Computed values

compound & space group & case & method & result \\
\hline
VW$_{2}$MnB$_{4}$ (001) & Pmm2 & - & RPBE & ΔE_H (RPBE) -0.01 eV; ΔE_N (RPBE) -0.70 eV; difference in energy of adsorption (H minus N) at the GGA-RPBE level 0.686 eV \\
Ag$_{2}$VO$_{2}$(AsO$_{4}$) & P$\bar{1}$ & - & r²SCAN & density 5.56 g/cm³; energy relative to competing phases 1 meV per atom; E$_{coh}$ 4.45 eV per atom \\
Sc2BC2 & I4/mmm & - & r2SCAN+rVV10 & net magnetic moment μ 0.00 μB/atom \\
CuIn$_{2}$Se$_{3}$I & Cm & - & the study of doping limits (r2SCAN, against HSE06's band edges) & n-type Fermi-level pinning position below the conduction band edge 0.01 eV; p-type Fermi level limit above E$_{v}$ -0.02 eV \\
Y$_{6}$SnS$_{4}$ & Cmcm & - & r²SCAN & E$_{form}$ -1.85 eV per atom \\
TaV$_{2}$W$_{2}$Si$_{10}$ (001) & I4/mmm & slab: large & RPBE & ΔE_H (RPBE) -0.66 eV; ΔE_N (RPBE) -1.00 eV; difference in energy of adsorption (H minus N) at the GGA-RPBE level 0.341 eV \\
Y2HfO5 & Cmcm & - & r²SCAN & E$_{form}$ -3.82 eV per atom \\
Sr2NiUO6 & P21/c & - & r2SCAN+U+rVV10 & density 7.00 g/cm³; energy relative to competing phases 9 meV per atom \\